{"formula": "Mn2F7", "sg": "C2/m", "xc": "r²SCAN+U", "electron effective mass [electron masses]": 2.20}
{"formula": "FeCu3", "sg": "P4/mmm", "xc": "r2SCAN", "magnetic moment [μB per atom]": 0.00}
{"formula": "RbAg2SbS4", "sg": "P3221", "xc": "r²SCAN+rVV10", "electron effective mass [electron masses]": 0.24}
{"formula": "Sc3GeTe2", "sg": "Fddd", "xc": "r2SCAN", "states at the Fermi level [per eV per atom]": 0.43}